Calculations on the (010) Pd2GeSi surface in Pmc21 (film 18.8 angstroms in thickness) with DFT-PBE yield a γ_surf of 1.4 J/m2.
With DFT-PBE, we obtain for a neutral carbon vacancy defect (Vac_C) in CoCO3 in R-3c (40-site supercell) a mean outward displacement of first-shell atoms from the defect site of 0.342 Å and a maximum host-atom displacement Δr_max of 0.355 Å.
Calculations on an oxygen dopant on a nitrogen site (O_N) in layered hexagonal AlN (1 in every 24 substituted) with DFT-PBE (remark: doubtful: it includes the strain energy of another functional's geometry) yield an energy of substitution of 0.2 eV.
Calculations on LiNbO3-type MgSiO3 with MACE-MPA-0 (machine-learned potential) yield a ΔE_f of -2.7 eV atom⁻¹. As measured, MgSiO3 (enstatite, Pbca) has a formation enthalpy of -1548.9 kJ/mol (298 K).
Calculations on neutral antisite phosphorus on the arsenic sublattice (P_As) in In2Al2P3As in Pm (32-site supercell) with DFT-PBEsol yield a mean outward displacement of first-shell atoms from the defect site of -0.061 Å and a maximum host-atom displacement Δr_max of 0.066 Å.
Calculations on Ga2AlAs3 in Imm2 with DFT-PBEsol yield a length of lattice vector a of 4.027 Å, a lattice parameter b of 12.07 Å and a c lattice constant of 5.678 Å.
Calculations on 3R-CuInO2 with DFT (r2SCAN) yield a computed minimum direct band gap of 1.034 eV.
With DFT (r2SCAN), we obtain for a neutral Si vacancy (next to 4 Co) in Co2NiSi6 in I4/mmm (45-atom cell, from the pure elements) a ΔE_f of 2.5 eV.
Calculations on P substituting for O in a sheet of WO2 (4.17% P) with DFT (r2SCAN) yield a vertical distance between the top and bottom atoms of 3.056 Å, a mean distance between the dopant and its 3 nearest neighbours of 2.412 Å and a per-atom area change ΔA/A_0 of 1.486 %.
With MACE-MPA-0 (machine-learned potential), we obtain for CuAu-ordered AgInSe2 in P-4m2 a VRH shear modulus G of 11.19 GPa, a Young's modulus (Voigt–Reuss–Hill average) of 30.81 GPa, a C11 of 60.16 GPa, a C12 of 25.50 GPa, a C13 of 37.10 GPa and a C33 of 54.08 GPa.
With vdW-DF-C09, we obtain for a manganese dopant on a cobalt site (Mn_Co) in TiNbCo3Al3 in R-3m (1 in every 12 substituted) (remark: doubtful) a total magnetic moment per cell of 1.627 Bohr magnetons.
With DFT-PBEsol, we obtain for a sheet of BiSb3Te4Se2 a ΔE_f of -0.2 eV atom⁻¹.
With rev-vdW-DF2, we obtain for the (010) surface of MnP-type PdSi in Pnma (6.9 Å film) a vacuum work function of 4.8 eV.
Calculations on the (11-20) GeSi2C2Sn surface in P3m1 (film 3.5 angstroms in thickness) with SevenNet-0 (machine-learned potential) yield a γ_surf of 0.8 J/m2.
With RPBE, we obtain for a neutral nitrogen vacancy defect (Vac_N) in willemite-II Si3N4 (28-atom host supercell, Si-rich regime) (remark: doubtful: it includes the strain energy of another functional's geometry) a ΔE_f of 3.4 eV.
With DFT-PBE, we obtain for the (11-20) ZrRuN2 surface in R-3m (film 5.0 angstroms in thickness) a nearest-neighbor distance averaged over all atoms of 2.139 Å, a vertical distance between the film's topmost and bottommost nuclei of 3.205 Å and a separation of the closest pair of atoms of 2.110 Å.
With DFT-PBEsol, we obtain for a neutral Ga-on-Al antisite (next to 2 As and 2 Sb) in Ga3Al2AsSb4 in Imm2 (50-atom cell, from the pure elements) a ΔE_f of 0.1 eV.
With DFT-PBE, we obtain for CuSc in Cmcm an electronic DOS in a window of about ±0.2 eV centered on the Fermi energy of 0.836 states/eV per atom.
Calculations on TaNb3N4 in Imm2 with DFT (r2SCAN) yield a length of lattice vector a of 2.964 Å, a lattice parameter b of 11.18 Å and a c lattice constant of 5.138 Å.
With GW (G0W0@PBE), we obtain for LiGaC in F-43m a computed bandgap energy of 1.4 eV.
Calculations on the (010) Al5PAs4 surface in Cm (film 6.0 angstroms in thickness) with HSE06@PBE yield a VBM depth below vacuum of 5.8 eV.
Calculations on neutral antisite tungsten on the barium sublattice (W_Ba) in Ba2SrWO6 in R-3 (vs. pure elements, 30 atoms/cell) with DFT-PBEsol yield a ΔE_f of 6.5 eV.
With PBE+D3(BJ), we obtain for MgZn3O4 in P3m1 (remark: doubtful: it includes the strain energy of another functional's geometry) a ΔE_f of -1.8 eV atom⁻¹.
Calculations on MoSeTe in P63mc with rev-vdW-DF2 yield a length of lattice vector a of 3.419 Å, a c lattice constant of 13.49 Å, a density of 7.357 g/cm³, a nearest-neighbor distance averaged over all atoms of 2.610 Å and a mean interlayer d-spacing of 6.747 Å.
With PET-MAD-S 1.6 (machine-learned potential), we obtain for Zn3As2P4 in P-43m an isotropic Poisson ratio (VRH) of 0.364, an aggregate compressional wave velocity V_P of 4.767 km s⁻¹, a transverse sound velocity v_t of the polycrystalline aggregate of 2.204 km s⁻¹ and a Debye temperature from elastic constants of 272.8 K.
With HSE06@PBE, we obtain for a neutral oxygen vacancy defect (Vac_O) (site 1 of 5) in MgZn4O5 in Cm (30-site supercell) a computed largest gap near E_F of 3.176 eV and a computed gap between the highest occupied and lowest unoccupied levels of 3.176 eV. Experimentally, Zn0.8Mg0.2O (alloy, wurtzite, P63mc) has an optical gap of 3.75 eV (film, 300 K, nominal composition, Mg fraction 0.1725 by EDX, Tauc plot of absorption).
Calculations on a neutral indium vacancy defect (Vac_In) (site 2 of 4) in In4AlAs5 in Cm (vs. pure elements, 30 atoms/cell) with PW91 (remark: doubtful: it includes the strain energy of another functional's geometry) yield a ΔE_f of 2.8 eV.
Calculations on the (001) surface of orthorhombic Bi2Se3 in Pnma (11.4 Å film) with DFT-PBE yield a nearest-neighbor distance averaged over all atoms of 2.735 Å, a vertical distance between the film's topmost and bottommost nuclei of 10.78 Å and a separation of the closest pair of atoms of 2.710 Å.
Calculations on the (100) LaRhGe3 surface in I4mm (film 6.6 angstroms in thickness) with DFT (r2SCAN) yield a vacuum work function of 4.0 eV.
Calculations on the (010) In2GaAsSb2 surface in Imm2 (film 20.2 angstroms in thickness) with SCAN (remark: doubtful: the k-points may have missed a band edge, or a crossing of bands) yield an electron affinity χ of 4.6 eV.
Calculations on Sc2TaNbN4 in P-6m2 with DFT-PBE (remark: doubtful) yield a C44 of 184.6 GPa, an isotropic Poisson ratio (VRH) of 0.214, an aggregate compressional wave velocity V_P of 8.068 km s⁻¹, a transverse sound velocity v_t of the polycrystalline aggregate of 4.869 km s⁻¹ and a Debye temperature from elastic constants of 722.9 K.
Calculations on Pt3CuAl4 in R3 with PW91 (remark: doubtful: it includes the strain energy of another functional's geometry) yield a ΔE_f of -0.9 eV atom⁻¹.